Relaxed structures from a DFT study of one Pb atom on free-standing monolayer 1H-NbS2 with two S vacancies, one in each face and as close as they can be

They can include metastable forms and reference structures, such as a clean host or a free molecule. Learned potentials proposed many of the starting structures, and made any amorphous part.

A slab (Nb16PbS30), relaxed in rev-vdW-DF2:
47
Lattice="13.3287 0 0 -6.6643 11.543 0 0 0 17" pbc="T T F"
S 3.274 0.029 6.429
S 6.665 0.021 6.422
S 10.018 0.015 6.365
S 1.673 2.819 6.41
S -1.659 2.88 6.366
S 8.333 2.895 6.447
S 0.01 5.788 6.417
S 3.363 5.766 6.428
S 9.988 5.78 6.421
S -1.665 8.668 6.428
S 1.668 8.657 6.419
S 5.07 8.702 6.411
S 8.286 8.71 6.43
S 4.991 2.889 6.474
S 6.667 5.793 6.471
Nb 11.739 0.931 7.79
Nb 1.582 0.915 7.93
Nb 0.026 3.831 7.943
Nb 3.371 9.625 7.944
Nb 6.673 9.732 7.932
Nb 5.029 0.951 8.008
Nb 8.333 0.964 7.986
Nb 3.321 3.877 8.01
Nb 6.682 3.851 8.032
Nb 10.003 3.865 7.986
Nb -1.671 6.726 7.987
Nb 1.697 6.725 7.984
Nb 4.977 6.744 8.01
Nb 8.362 6.728 8.008
Nb -3.335 9.633 7.986
Nb 0.013 9.646 7.987
S 3.22 0.024 9.53
S 10.154 0.011 9.491
S -1.589 2.765 9.488
S 1.601 2.779 9.539
S 0.012 5.753 9.531
S -1.666 8.668 9.547
S 1.699 8.672 9.529
S 5.069 8.782 9.538
S 8.265 8.759 9.53
S 6.689 0.013 9.576
S 4.975 2.878 9.567
S 8.366 2.876 9.564
S -3.322 5.763 9.576
S 3.345 5.776 9.584
S 6.668 5.813 9.569
Pb 12.842 0.311 10.635

A slab (Nb16PbS30), relaxed in rev-vdW-DF2:
47
Lattice="13.3287 0 0 -6.6643 11.543 0 0 0 17" pbc="T T F"
S 3.274 0.019 6.43
S 6.664 0.01 6.419
S 10.017 0.004 6.363
S 1.673 2.806 6.411
S -1.656 2.866 6.366
S 8.336 2.885 6.447
S 0.011 5.775 6.419
S 3.364 5.754 6.426
S 9.99 5.766 6.422
S 1.667 8.645 6.416
S -1.664 8.656 6.428
S 5.07 8.691 6.408
S 8.288 8.699 6.428
S 4.992 2.878 6.471
S 6.67 5.782 6.472
Nb 11.738 0.917 7.789
Nb 1.583 0.905 7.934
Nb 0.026 3.817 7.946
Nb 3.37 9.612 7.94
Nb 6.673 9.721 7.928
Nb 5.031 0.942 8.007
Nb 8.33 0.953 7.983
Nb 6.682 3.838 8.031
Nb 3.323 3.867 8.009
Nb 10.008 3.851 7.986
Nb -1.671 6.714 7.987
Nb 1.7 6.715 7.983
Nb 4.979 6.735 8.009
Nb 8.365 6.718 8.007
Nb -3.334 9.621 7.985
Nb 0.014 9.635 7.985
S 3.223 0.012 9.53
S -1.586 2.748 9.491
S 1.606 2.769 9.539
S 0.015 5.742 9.53
S -1.664 8.657 9.547
S 1.699 8.662 9.528
S 8.265 8.75 9.529
S 5.069 8.774 9.538
S 3.484 11.541 9.487
S 6.688 0.002 9.575
S 4.976 2.868 9.567
S 8.368 2.865 9.563
S -3.32 5.751 9.576
S 3.347 5.765 9.583
S 6.67 5.802 9.567
Pb 12.81 0.252 10.637

A slab (Nb16PbS30), relaxed in rev-vdW-DF2:
47
Lattice="13.3287 0 0 -6.6643 11.543 0 0 0 17" pbc="T T F"
Pb 0.381 0.511 6.001
S 5.019 3.144 6.264
S 1.597 2.993 6.441
S 0.136 11.396 6.376
S 8.371 2.914 6.517
S 3.325 5.897 6.526
S 11.704 2.761 6.584
S -0.091 5.831 6.605
S 6.701 5.915 6.585
S 1.65 8.647 6.616
S 3.395 11.514 6.574
S -3.362 5.824 6.66
S 5.03 8.755 6.676
S -1.876 8.776 6.868
S -5.027 8.933 6.932
S 3.081 0.129 7.496
Nb 5.258 1.199 7.542
Nb 6.691 3.927 8.046
Nb 3.292 3.954 7.967
Nb 8.345 0.994 8.068
Nb 0.012 3.873 8.086
Nb 9.983 3.837 8.153
Nb 1.636 6.707 8.157
Nb 4.99 6.734 8.177
Nb 0.01 9.6 8.18
Nb 3.284 9.624 8.219
Nb 11.473 0.893 8.28
Nb -1.718 6.71 8.26
Nb 8.307 6.756 8.255
Nb 6.45 9.588 8.396
Nb -3.392 9.558 8.783
S 6.499 0.081 9.501
S 4.994 2.83 9.487
Nb 3.302 1.126 9.65
S 8.291 2.876 9.647
S -1.606 2.827 9.71
S 1.681 2.781 9.663
S -0.005 5.698 9.737
S 3.317 5.682 9.679
S 6.627 5.718 9.728
S 1.625 8.627 9.749
S 9.862 0.03 9.798
S 9.953 5.7 9.775
S -1.529 8.571 9.937
S 4.868 8.595 9.857
S 8.074 8.566 9.991
S -3.536 10.863 10.999

A slab (Nb16PbS30), relaxed in rev-vdW-DF2:
47
Lattice="13.3287 0 0 -6.6643 11.543 0 0 0 17" pbc="T T F"
Pb 12.865 0.423 6.351
S 5.096 2.936 7.248
S 8.468 2.887 7.318
S 3.418 5.758 7.334
S -1.57 8.631 7.32
S 0.186 11.537 7.271
S -1.54 2.827 7.441
S 1.632 2.816 7.353
S -3.232 5.742 7.357
S 0.083 5.743 7.413
S 6.769 5.784 7.359
S -4.978 8.704 7.382
S 1.792 8.673 7.378
S 5.14 8.765 7.397
S 10.223 0.009 7.465
S 3.317 0.02 7.987
Nb 5.316 1.064 8.781
Nb 8.425 1.027 8.931
Nb 3.405 3.816 8.863
Nb 6.789 3.798 8.866
Nb 10.061 3.845 8.947
Nb -1.618 6.731 8.947
Nb 1.771 6.731 8.929
Nb 5.069 6.746 8.891
Nb 8.467 6.737 8.916
Nb -3.206 9.38 8.937
Nb 0.095 9.625 8.903
Nb 0.073 3.838 9.013
Nb 3.436 9.603 9.002
Nb 6.747 9.618 9.043
Nb 1.491 1.098 9.069
Nb 11.756 1.023 9.189
S 5.065 2.866 10.418
S 6.751 5.755 10.418
S 6.72 0.01 10.458
S 8.403 2.897 10.505
S 3.443 5.728 10.453
S -3.257 5.762 10.508
S 0.092 5.804 10.506
S -4.908 8.649 10.549
S 1.724 8.649 10.506
S 5.107 8.621 10.543
S -1.549 8.668 10.526
S 1.801 2.896 10.564
S -1.616 2.962 10.613
S -6.578 11.503 10.649
S 3.356 11.531 10.57
